Calculated properties

| formula | symmetry | functional | result |
|---|---|---|---|
| Al12Ba7O25 | R3m | DFT-HSE06 | theoretical band gap 3.20 eV |
| GeSi4H2Cl | C2/m | r2SCAN+rVV10 | volume 19.4 Å³ per atom |
| TlNa7Cl8 | Fm-3m | r2SCAN+rVV10 | net magnetic moment 0.00 μB per atom |
| Al32AsP31 | Pm | an optimally tuned hybrid (PBE-based) | tuned share of exact exchange at short range 31.5 %; spread of the Wannier function that it's tuned on 2.82 Å² |